DFT results

formula	case	method	remark	result
amorphous phase of In-Ga-Zn-O with 5:1:6 cation stoichiometry	O atom (bonded to 1 In, 1 Ga and 1 Zn; 3.91 Å from the defect) at an O vacancy holding two H (charge +2; as one H on metal and a hydroxyl; the missing O was bonded to 2 In and 1 Ga; nearest metals Ga at 1.7 Å, In at 2.1 Å, Zn at 3.2 Å, In at 3.3 Å and Zn at 3.4 Å)	LAK on r²SCAN geometries	such values missed their lab check; a learned potential made the glass	quadrupole coupling C_Q of ¹⁷O -4.61 MHz
amorphous phase of In-Ga-Zn-O with 1:3:6 cation stoichiometry	O atom (bonded to 1 Ga and 3 Zn; 2.96 Å from the defect) at an O vacancy holding one H (charge -1; as H on metal; the missing O was bonded to 1 Ga and 3 Zn; nearest metals Ga at 1.8 Å, Zn at 1.9 Å, Zn at 2.2 Å, Zn at 2.6 Å and Zn at 3.3 Å)	DFT (r2SCAN)	such values missed their lab check; a learned potential made the glass; metals trap two of the electrons, and in HSE06 such forms are almost never as stable as charge +1	quadrupole coupling C_Q of ¹⁷O 3.36 MHz; field-gradient asymmetry η 0.15
amorphous InGaZnO4 with a low mass density of 5.24 g cm⁻³	O atom (bonded to 2 In and 2 Zn; 2.82 Å from the defect) at an O vacancy (charge 0; the missing O was bonded to 1 Ga and 3 Zn; nearest metals Ga at 1.6 Å, Zn at 1.7 Å, Zn at 2.5 Å, Zn at 2.6 Å and Zn at 3.7 Å)	LAK on r²SCAN geometries	such values missed their lab check; a learned potential made the glass	quadrupole coupling C_Q of ¹⁷O 3.18 MHz
amorphous phase of In-Ga-Zn-O with 1:1:2 cation stoichiometry	O atom (bonded to 1 In, 1 Ga and 1 Zn; 3.26 Å from the defect) at an O vacancy holding one H (charge +1; as H on metal; the missing O was bonded to 1 In and 2 Zn; nearest metals Zn at 1.8 Å, Zn at 1.9 Å, In at 2.8 Å, Zn at 2.8 Å and Zn at 3.3 Å)	LAK on r²SCAN geometries	such values missed their lab check; a learned potential made the glass; the sign means little, as η is near 1	quadrupole coupling C_Q of ¹⁷O 2.99 MHz
amorphous In-Ga-Zn oxide (In:Ga:Zn = 1:3:2)	O atom (bonded to 2 In and 1 Ga; 2.77 Å from the defect) at an O vacancy holding one H (charge +1; as H on metal; the missing O was bonded to 2 In, 1 Ga and 1 Zn; nearest metals Ga at 1.7 Å, In at 2.1 Å, In at 2.6 Å, Zn at 2.6 Å and Ga at 3.7 Å)	HSE06 on r²SCAN geometries	such values missed their lab check; a learned potential made the glass	quadrupole coupling C_Q of ¹⁷O 3.66 MHz
amorphous phase of In-Ga-Zn-O with 2:1:1 cation stoichiometry	O atom (bonded to 1 In, 1 Ga and 1 Zn; 3.07 Å from the defect) at an O vacancy (charge +2; the missing O was bonded to 2 In, 1 Ga and 1 Zn; nearest metals In at 2.1 Å, Zn at 2.4 Å, Ga at 2.4 Å, In at 2.7 Å and In at 3.5 Å)	LAK on r²SCAN geometries	such values missed their lab check; a learned potential made the glass; the structure isn't a minimum in HSE06	quadrupole coupling C_Q of ¹⁷O 4.74 MHz
amorphous In-Zn mixed oxide with a molar In-to-Zn ratio of 1:3	O atom (bonded to 1 In and 2 Zn; 2.65 Å from the defect) at an O vacancy holding two H (charge 0; as two H on metals; the missing O was bonded to 1 In and 3 Zn; nearest metals Zn at 2.1 Å, Zn at 2.1 Å, Zn at 2.3 Å, In at 2.3 Å and Zn at 3.2 Å)	LAK on r²SCAN geometries	such values missed their lab check; a learned potential made the glass	quadrupole coupling C_Q of ¹⁷O 4.55 MHz
amorphous In-Ga-Zn oxide (In:Ga:Zn = 1:1:4)	O atom (bonded to 1 Ga and 3 Zn; 2.93 Å from the defect) at an O vacancy holding one H (charge +1; as H on metal; the missing O was bonded to 2 Ga and 1 Zn; nearest metals Zn at 1.9 Å, Ga at 1.9 Å, Ga at 1.9 Å, Ga at 3.2 Å and Ga at 3.4 Å)	LAK on r²SCAN geometries	such values missed their lab check; a learned potential made the glass	quadrupole coupling C_Q of ¹⁷O -2.98 MHz
amorphous In-Ga mixed oxide with a molar In-to-Ga ratio of 3:1	O atom (bonded to 2 In and 1 Ga; 2.88 Å from the defect) at interstitial H (charge -1; as a hydroxyl; nearest metals In at 2.6 Å, In at 2.6 Å, In at 3.2 Å, Ga at 3.2 Å and In at 3.3 Å)	LAK on r²SCAN geometries	such values missed their lab check; a learned potential made the glass; it may ionize in a larger cell; metals trap two of the electrons, and in HSE06 such forms are almost never as stable as charge +1	quadrupole coupling C_Q of ¹⁷O 4.29 MHz
amorphous In-Ga mixed oxide with a molar In-to-Ga ratio of 1:1	O atom (bonded to 1 In and 2 Ga at 1.83 to 2.27 Å), defect-free, melt-quenched sample 3	r²SCAN with semicore states	such values missed their lab check; a learned potential made the glass	quadrupole coupling C_Q of ¹⁷O 5.47 MHz
amorphous phase of In-Ga-Zn-O with 2:1:3 cation stoichiometry	O atom (bonded to 3 In and 1 Zn at 2.00 to 2.46 Å), defect-free, melt-quenched sample 1	HSE06 on r²SCAN geometries	such values missed their lab check; a learned potential made the glass	quadrupole coupling C_Q of ¹⁷O 4.43 MHz
amorphous phase of In-Ga-Zn-O with 3:1:2 cation stoichiometry	O atom (bonded to 2 In, 1 Ga and 1 Zn at 1.86 to 2.30 Å), defect-free, melt-quenched sample 7	HSE06 on r²SCAN geometries	such values missed their lab check; a learned potential made the glass	quadrupole coupling C_Q of ¹⁷O 3.02 MHz
amorphous Ga2O3	O atom (bonded to 3 Ga at 1.81 to 2.23 Å), defect-free, melt-quenched sample 3	HSE06 on r²SCAN geometries	such values missed their lab check; a learned potential made the glass	quadrupole coupling C_Q of ¹⁷O 4.34 MHz
amorphous phase of In-Ga-Zn-O with 2:2:1 cation stoichiometry	O atom (bonded to 2 Ga and 1 Zn at 1.86 to 1.99 Å), defect-free, melt-quenched sample 4	LAK on r²SCAN geometries	such values missed their lab check; a learned potential made the glass	quadrupole coupling C_Q of ¹⁷O 5.13 MHz
amorphous In-Zn oxide (In:Zn = 1:2)	O atom (bonded to 2 In and 2 Zn; 2.85 Å from the defect) (the lower in coupling of 2 such) at an O vacancy holding two H (charge 0; as two H on metals; the missing O was bonded to 4 In; nearest metals In at 2.3 Å, In at 2.6 Å, In at 2.6 Å, In at 2.8 Å and Zn at 3.0 Å)	HSE06 on r²SCAN geometries	such values missed their lab check; a learned potential made the glass	quadrupole coupling C_Q of ¹⁷O 2.38 MHz
amorphous phase of In-Ga-Zn-O with 10:1:1 cation stoichiometry	O atom (bonded to 3 In; 3.77 Å from the defect) at interstitial H (charge -1; as a hydroxyl; nearest metals In at 2.4 Å, In at 2.5 Å, In at 2.5 Å, In at 2.6 Å and In at 3.1 Å)	HSE06 on r²SCAN geometries	such values missed their lab check; a learned potential made the glass; it may ionize in a larger cell; metals trap two of the electrons, and in HSE06 such forms are almost never as stable as charge +1; includes a lasting rearrangement of the glass	quadrupole coupling C_Q of ¹⁷O 4.17 MHz
amorphous phase of In-Ga-Zn-O with 4:2:3 cation stoichiometry	O atom (bonded to 1 In, 1 Ga and 1 Zn; 3.54 Å from the defect) at an O vacancy holding one H (charge +1; as H on metal; the missing O was bonded to 1 In, 1 Ga and 1 Zn; nearest metals Ga at 2.0 Å, Zn at 2.0 Å, In at 2.2 Å, In at 3.2 Å and In at 3.3 Å)	DFT (r2SCAN)	such values missed their lab check; a learned potential made the glass; includes a lasting rearrangement of the glass	quadrupole coupling C_Q of ¹⁷O 5.22 MHz; field-gradient asymmetry η 0.55
amorphous phase of In-Ga-Zn-O with 2:1:2 cation stoichiometry	O atom (bonded to 3 In; 3.23 Å from the defect) at an O vacancy holding one H (charge -1; as H on metal; the missing O was bonded to 2 In, 1 Ga and 1 Zn; nearest metals Zn at 1.9 Å, In at 2.0 Å, In at 2.5 Å, Ga at 2.6 Å and Zn at 3.2 Å)	LAK on r²SCAN geometries	such values missed their lab check; a learned potential made the glass; metals trap two of the electrons, and in HSE06 such forms are almost never as stable as charge +1	quadrupole coupling C_Q of ¹⁷O 4.64 MHz
amorphous Ga-Zn oxide (Ga:Zn = 2:1)	O atom (bonded to 3 Ga; 2.93 Å from the defect) at an O vacancy (charge 0; the missing O was bonded to 2 Ga and 2 Zn; nearest metals Ga at 1.4 Å, Ga at 1.6 Å, Zn at 2.1 Å, Zn at 2.6 Å and Ga at 3.4 Å)	HSE06 on r²SCAN geometries	such values missed their lab check; a learned potential made the glass	quadrupole coupling C_Q of ¹⁷O 5.99 MHz
amorphous In-Ga-Zn oxide (In:Ga:Zn = 2:3:1)	O atom (bonded to 1 In and 2 Ga; 2.86 Å from the defect) at an O vacancy holding one H (charge +1; as H on metal; the missing O was bonded to 2 In, 1 Ga and 1 Zn; nearest metals Ga at 1.8 Å, In at 2.1 Å, Zn at 2.5 Å, In at 2.5 Å and In at 3.6 Å)	LAK on r²SCAN geometries	such values missed their lab check; a learned potential made the glass	quadrupole coupling C_Q of ¹⁷O 4.08 MHz
amorphous In-Zn mixed oxide with a molar In-to-Zn ratio of 1:1	O atom (bonded to 3 In and 1 Zn; 3.87 Å from the defect) at interstitial H (charge -1; as a hydroxyl; nearest metals Zn at 2.4 Å, Zn at 2.4 Å, Zn at 2.5 Å, In at 2.7 Å and In at 3.0 Å)	DFT (r2SCAN)	such values missed their lab check; a learned potential made the glass; it may ionize in a larger cell; metals trap two of the electrons, and in HSE06 such forms are almost never as stable as charge +1	quadrupole coupling C_Q of ¹⁷O 3.08 MHz; field-gradient asymmetry η 0.58
amorphous Ga-Zn mixed oxide with a molar Ga-to-Zn ratio of 1:2	O atom (bonded to 1 Ga and 2 Zn at 1.83 to 1.97 Å), defect-free, melt-quenched sample 1	DFT (r2SCAN)	such values missed their lab check; a learned potential made the glass	quadrupole coupling C_Q of ¹⁷O 3.77 MHz; field-gradient asymmetry η 0.65